Computed values

| Formula | Space group | System | Functional | Remark | Result |
|---|---|---|---|---|---|
| Ni7Cu2 | C2/m | - | EAM (force field) | - | lowest optical phonon frequency at Γ (imaginary shown as negative) 160.7 1/cm |
| BaSrAl2F10 | C2 | - | PET-MAD-S 1.6 (machine-learned potential) | - | lowest optical phonon frequency at Γ (imaginary shown as negative) 22.50 1/cm |
| YHfPt2 | P4/mmm | - | SOGGA | - | lowest optical phonon frequency at Γ (imaginary shown as negative) 73.94 1/cm |
| NbCu3Al2 | P63/mmc | - | GGA-PBEsol | - | lowest optical phonon frequency at Γ (imaginary shown as negative) 60.77 1/cm |
| Ta6C | P-31m | - | DFT-LDA | - | lowest optical phonon frequency at Γ (imaginary shown as negative) 21.53 1/cm |
| C3H6N8O | P21/c | - | PET-OMat-S+D3(BJ) (machine-learned potential) | - | lowest optical phonon frequency at Γ (imaginary shown as negative) 48.20 1/cm |
| SrCaAu2Ga2 | P-3m1 | - | PET-OMAD-S (machine-learned potential) | - | lowest optical phonon frequency at Γ (imaginary shown as negative) 64.40 1/cm |
| NbRu4Al | F-43m | - | GGA-PBEsol | - | lowest optical phonon frequency at Γ (imaginary shown as negative) -85.64 1/cm |
| LuCu7O12 | Im-3 | - | MACE-MPA-0 (machine-learned potential) | - | lowest optical phonon frequency at Γ (imaginary shown as negative) 62.35 1/cm |
| TiMoCN | P4/mmm | on the lattice of TiZrCN | r2SCAN meta-GGA | - | lowest optical phonon frequency at Γ (imaginary shown as negative) 64.21 1/cm |
| MnZn3Te2Se2 | Cmm2 | - | GGA-PBEsol | not the ground state | lowest optical phonon frequency at Γ (imaginary shown as negative) 52.70 1/cm |
| MgCd3Zn2S6 | P3m1 | - | GGA-PBEsol | - | lowest optical phonon frequency at Γ (imaginary shown as negative) 27.44 1/cm; relative permittivity ε_r (electronic contribution, averaged over directions) 5.787; isotropically averaged refractive index n(λ → ∞) 2.406 |
| Ba7Y3O2 | Cmmm | - | r2SCAN meta-GGA | doubtful: it relaxed to a cell whose proportions differ from the given one's by over 8% | lowest optical phonon frequency at Γ (imaginary shown as negative) -40.74 1/cm |
| NbCu3 | Fm-3m | - | PET-MAD-S 1.6 (machine-learned potential) | - | lowest optical phonon frequency at Γ (imaginary shown as negative) 163.6 1/cm |
| HgZn3SSe3 | Cm | - | PET-OMat-S (machine-learned potential) | - | lowest optical phonon frequency at Γ (imaginary shown as negative) 28.87 1/cm |
| Sr3Mg4Y | P4/mmm | - | SevenNet-l3i5 (machine-learned potential) | - | lowest optical phonon frequency at Γ (imaginary shown as negative) 46.05 1/cm |
| Nb3Co2PtSi3 | P3m1 | - | SevenNet-l3i5 (machine-learned potential) | - | lowest optical phonon frequency at Γ (imaginary shown as negative) 67.83 1/cm |
| SnPtS4 | I41md | - | PET-MAD-S 1.6 (machine-learned potential) | - | lowest optical phonon frequency at Γ (imaginary shown as negative) -107.5 1/cm |
| C9H5N | P-1 | at 1 GPa | r2SCAN+D3(BJ) | - | lowest optical phonon frequency at Γ (imaginary shown as negative) 34.53 1/cm |
| MgGeTl2In2O8 | Cm | - | SevenNet-0 (machine-learned potential) | - | lowest optical phonon frequency at Γ (imaginary shown as negative) 48.03 1/cm |
| Co2Ag2Cu | I4mm | - | EAM (force field) | - | lowest optical phonon frequency at Γ (imaginary shown as negative) 83.21 1/cm |
| YAuO2 | P63/mmc | - | GGA-PBEsol | - | lowest optical phonon frequency at Γ (imaginary shown as negative) 23.70 1/cm; relative permittivity ε_r (electronic contribution, averaged over directions) 5.696; isotropically averaged refractive index n(λ → ∞) 2.387; optical anisotropy Δn (n_e − n_o) -0.137 |
| PtAuPb2 | P-3m1 | - | GGA-PBEsol | - | lowest optical phonon frequency at Γ (imaginary shown as negative) 69.45 1/cm |
| Co3Ni2Cu | C2/m | - | SevenNet-0 (machine-learned potential) | - | lowest optical phonon frequency at Γ (imaginary shown as negative) 109.1 1/cm |
| ZnSe | P63mc | -2.4% uniaxial strain along [11-20], other dimensions held | GGA-PBEsol | - | lowest optical phonon frequency at Γ (imaginary shown as negative) 20.25 1/cm |
| Be4MgTe5 | I-4m2 | - | GGA-PBEsol | - | lowest optical phonon frequency at Γ (imaginary shown as negative) 43.65 1/cm; strong-absorption onset (α = 10 μm⁻¹) 3.360 eV; optical reflectivity at a wavelength of 589 nm 25.65 %; RI at 589 nm 3.053; imaginary refractive index (589 nm) 0.002; RI at 193 nm 1.210 |
| Y3MnFeSb3O14 | R-3m | - | PET-OMat-S (machine-learned potential) | - | lowest optical phonon frequency at Γ (imaginary shown as negative) 21.76 1/cm |
| MgYIr4 | F-43m | - | DFT-LDA | - | lowest optical phonon frequency at Γ (imaginary shown as negative) 41.54 1/cm |
| Mn2Pd3Ni5 | P4/mmm | - | MACE-MPA-0 (machine-learned potential) | - | lowest optical phonon frequency at Γ (imaginary shown as negative) 60.33 1/cm |
| BaTiSe3 | P3m1 | [0001], [11-20] shear strain component = +3% | GGA-PBEsol | - | lowest optical phonon frequency at Γ (imaginary shown as negative) 77.12 1/cm |
| CuNb2O6 | C2/m | - | GGA-PBEsol | not the ground state | lowest optical phonon frequency at Γ (imaginary shown as negative) -104.4 1/cm |
| C4H11NO2 | P21/c | - | r2SCAN+D3(BJ) | - | lowest optical phonon frequency at Γ (imaginary shown as negative) 58.88 1/cm |